Calculated properties

Task: estimate the r²SCAN result for the MoPt2-type VPt₂(015) surface [Immm].
Answer: work function 4.93 eV

Task: estimate the r²SCAN result for the (110) surface of TiV2Mn2 [I4/mmm].
Answer: work function 4.44 eV